First-principles data

PBEsol run on Na2HgBr3Cl (#8) finished: mean electron mass = 0.32 electron masses
r2SCAN run on GaNbF6 (#225) (remark: doubtful) finished: mean electron mass = 6.84 electron masses
LDA run on Mg2AgAlS4 (#121) finished: mean electron mass = 0.23 electron masses
SCAN run on CsTaF6 (Fm-3m) (remark: doubtful) finished: mean electron mass = 8.01 electron masses
r2SCAN run on Sn2Se5 (C2/m) finished: mean electron mass = 0.23 electron masses
PBEsol+D3 run on BaAlGaSiSe6 (#1) finished: mean electron mass = 0.42 electron masses
r2SCAN run on Rb2BiIO6 (Fm-3m) finished: mean electron mass = 0.31 electron masses
BEEF-vdW run on Cd3Sc3Sb3SeS2 (#8) finished: mean electron mass = 0.22 electron masses
PBEsol run on PbZnCd2Se2Te2 (#8) finished: mean electron mass = 0.19 electron masses
PBEsol+U run on Zn2PBr (#122) finished: mean electron mass = 0.16 electron masses
HSE06 run on Ba4SbCl5 (#71) finished: mean electron mass = 0.47 electron masses
r2SCAN run on Ca2PdSe (#166) finished: mean electron mass = 0.14 electron masses
SOGGA run on ordered Mg0.2Zn0.8S0.8Se0.2 (#160) finished: mean electron mass = 0.17 electron masses
r2SCAN-L run on ordered Cs0.5Rb0.5AlS2 (#5) finished: mean electron mass = 0.36 electron masses
PBEsol run on V2CdCl6 (#12) (remark: not the ground state) finished: mean electron mass = 0.54 electron masses
r2SCAN+rVV10 run on Ba3NiO4 (I4/mmm) (remark: doubtful) finished: mean electron mass = 0.77 electron masses
EV93 run on FrCsBr2Cl2 (#2) finished: mean electron mass = 1.59 electron masses
HSE06 run on KLi4NBr2 (#166) finished: mean electron mass = 0.39 electron masses
mTASK run on K2YBiS4 (P2/m) finished: mean electron mass = 0.50 electron masses
r2SCAN run on ordered ZnS0.25Se0.5Te0.25 (#82) finished: mean electron mass = 0.14 electron masses
vdW-DF2 run on ordered CaZn1.5Cd0.5SeTe2 (#5) finished: mean electron mass = 0.11 electron masses
LDA run on Ba5AsP7 (#8) finished: mean electron mass = 0.39 electron masses
PBEsol run on Mg2LaCdP3 (#194) finished: mean electron mass = 0.52 electron masses
LDA+U run on Mg2ZrO4 (#12) finished: mean electron mass = 0.76 electron masses
r2SCAN run on ordered PbS0.8Se0.2 (#160) finished: mean electron mass = 0.64 electron masses
r2SCAN run on SnPbAuBr7 (#1) (remark: doubtful) finished: mean electron mass = 1.33 electron masses
mBEEF run on MgGa2GeN4 (Pm) finished: mean electron mass = 0.20 electron masses
vdW-DF2 run on Na2LiN9 (#12) finished: mean electron mass = 1.58 electron masses
PBEsol run on ordered Sc0.5In0.5N (#8) finished: mean electron mass = 0.26 electron masses
r2SCAN run on ordered Cd0.75Mg0.25Se0.25Te0.75 (#25) finished: mean electron mass = 0.13 electron masses
PBEsol run on KAgZrF6 (P312) finished: mean electron mass = 0.74 electron masses
r2SCAN run on YScIn2N4 (#12) finished: mean electron mass = 0.22 electron masses